Calculated properties

When GeSe (P63/mmc) is calculated with rev-vdW-DF2, the ΔEf is -0.17 eV atom⁻¹. As measured, GeSe (Pnma) has a formation enthalpy of -50.3 kJ/mol (298.15 K). We ran PET-OMat-S (machine-learned potential) on ordered Zr2In0.5Al0.5C (P-6m2) and found that its elastic stiffness constant C44 is 70.21 GPa. When MoNbN2 (P-3m1) (ε_[0001] = -2%, uniaxial) is calculated with PBEsol, the theoretical Eg is 0.00 eV. When ReMoTa2S8 (Cm) (biaxially strained by +1.2% in the (100) plane) is calculated with r2SCAN+D3(BJ), the mean atomic volume is 18.7 Å³/atom. When MoSiC2 (P63mc) (biaxially strained by -2% in the (0001) plane) is calculated with MACE-MPA-0 (machine-learned potential), the mean atomic volume is 11.4 Å³/atom. We ran PET-OMat-S (machine-learned potential) on TaNb3CN3 (Pmm2) and found that its mean atomic volume is 11.1 Å³/atom. We ran PBEsol on ordered Y3Sc0.5In0.5N4 (C2/m) (uniaxial strain ∥ [100]: +4.5%, transverse dimensions constant) and found that its reciprocal of the direction-averaged inverse hole effective mass is 0.498 m_e, its ΔE vs. the undeformed cell is 27.80 meV per atom and its uniaxial stress σ (positive in tension) is 14.38 GPa. When rock-salt KCl (Fm-3m) is calculated with r2SCAN+rVV10, the νH is 0.281, the longitudinal acoustic velocity (polycrystalline average) is 4.200 km/s, the vt (polycrystal) is 2.318 km/s and the θD from the mean sound velocity is 246.8 K. When it is measured, the Poisson's ratio is 0.29 (rocksalt), the longitudinal speed of sound is 3.88 km/s (298 K), the transverse speed of sound is 2.187 km/s (rock salt, 295 K, Hill average from single-crystal elastic constants, ultrasonic pulse) and the Debye temperature is 231 K (bulk value). We ran GFN1-xTB (tight binding) on Ti3NbO8 (C2/m) (biaxially strained by +2.4% in the (100) plane) (remark: doubtful: the average over energy may be far from the value at the Fermi level itself, and can even change the other way) and found that its average DOS within approximately ±0.4 eV of the Fermi level is 0.413 states/eV per atom. When Ta2LuScO8 (Imm2) is calculated with PBE, the theoretical Eg (direct) is 3.441 eV. We ran LDA on Ni2GeSi (Pmc21) (-1.5% uniaxial strain along [010], other dimensions held) and found that its average DOS within approximately ±0.2 eV of the Fermi level is 0.262 states/eV per atom. When ordered Ga0.5Al0.5N (Cm) (biaxially strained by +1.2% in the (001) plane) is calculated with HSE06@PBE, the theoretical Eg (direct) is 3.897 eV. We ran PBEsol on Ni2Co2WSi7 (R3m) (biaxially strained by -1% in the (0001) plane) and found that its strain perpendicular to the (0001) plane is 0.769 %. When a free-standing 2D crystal of HfSnS2Se2 is calculated with r2SCAN (remark: doubtful), the electron work function is 6.27 eV. When a free-standing 2D crystal of MoSeTe (biaxial strain ε∥ = -2.4%) is calculated with HSE06@PBE, the theoretical Eg (direct) is 2.171 eV. We ran MACE-MPA-0 (machine-learned potential) on MnFePtNi (P4mm) and found that its lowest zone-center optical phonon frequency (negative if imaginary) is 100.3 cm^-1. We ran HSEsol on ordered Ga0.5Al0.5As (P3m1) and found that its theoretical Eg (direct) is 1.646 eV. We ran PBE+D3(BJ) on ordered Ga0.5Al0.5 (Aem2) and found that its mean atomic volume is 19.2 Å³/atom. When cubic perovskite NbCaO3 (Pm-3m) is calculated with r2SCAN (remark: without LO-TO splitting), the highest-frequency Γ mode without LO–TO splitting is 655 cm^-1. We ran LAK on Si2CGe (P3m1) and found that its mean atomic volume is 15.8 Å³/atom. We ran PBE on double perovskite Ba2MgWO6 (Fm-3m) and found that its lowest zone-center optical phonon frequency (negative if imaginary) is 112.5 cm^-1, its average electronic part of the relative permittivity is 4.508, its long-wavelength index of refraction (isotropic average) is 2.123 and its birefringence Δn (ne − no) is 0.000. We ran r2SCAN on Sn2Ca3O7 (Cmcm) and found that its average electron effective mass is 0.43 m_e. When TaSbO5 (I4mm) (at a pressure of 5 GPa) is calculated with PBE, the mean atomic volume is 18.0 Å³/atom. When PdPtGeSi (P21/m) (biaxially strained by -0.5% in the (100) plane) is calculated with r2SCAN, the average DOS within approximately ±0.2 eV of the Fermi level is 0.250 states/eV per atom, the ΔE vs. the undeformed cell is 0.604 meV per atom and the direction-averaged in-plane stress σip (positive for tension) is -1.174 GPa. We ran WC on MgZnO2 (P-4m2) (+1% biaxial strain in the (001) plane, other dimensions held) and found that its ΔE vs. the undeformed cell is 1.350 meV per atom and its direction-averaged in-plane stress σip (positive for tension) is 2.768 GPa. When Ga2CdS4 (Fd-3m) (ε_[001] = -1.2%, uniaxial) is calculated with MACE-MPA-0+D3(BJ) (machine-learned potential), the ΔE vs. the undeformed cell is 0.291 meV per atom and the uniaxial stress σ (positive in tension) is -0.398 GPa. We ran PBE on A15 PbV3 (Pm-3n) (ε_[111] = +1.6%, uniaxial) and found that its a is 5.022 angstrom, its D_calc is 9.441 g/cm^3, its nearest-neighbor distance averaged over all atoms is 2.585 angstrom, its shortest center-to-vertex distance in the V coordination polyhedron is 2.512 angstrom, its maximum first-shell bond length around vanadium is 3.135 angstrom and its mean ε_trans is -0.746 %. Experiment gives unstrained PbV3 (A15, Pm-3n) a = 4.937 Å. When Ga4YN5 (C2/m) is calculated with r2SCAN, the ΔEf is -0.48 eV atom⁻¹. We ran PBEsol on ordered Na0.4Li0.6F (I4/mmm) (biaxially strained by -1.5% in the (001) plane) and found that its a is 3.058 angstrom, its unit cell dimension c is 21.19 angstrom, its D_calc is 2.712 g/cm^3, its nearest-neighbor distance averaged over all atoms is 2.006 angstrom, its shortest center-to-vertex distance in the Na coordination polyhedron is 2.163 angstrom and its maximum first-shell bond length around sodium is 2.410 angstrom. When SnSi2O6 (C2) (biaxially strained by +2.4% in the (010) plane) is calculated with HSEsol, the theoretical Eg is 4.91 eV. When Ga2YKSb2 (Pmm2) (at a pressure of 3 GPa) is calculated with PBE, the a is 3.986 angstrom, the unit-cell parameter b is 4.248 angstrom, the unit cell dimension c is 9.497 angstrom, the D_calc is 5.278 g/cm^3, the nearest-neighbor distance averaged over all atoms is 2.851 angstrom and the shortest center-to-vertex distance in the Ga coordination polyhedron is 2.585 angstrom. We ran PET-OMat-S+D3(BJ) (machine-learned potential) on ZrBr4 (P2/c) (under biaxial strain of +3% in the (001) plane, other dimensions fixed) and found that its ΔE vs. the undeformed cell is 3.649 meV per atom and its direction-averaged in-plane stress σip (positive for tension) is 0.518 GPa.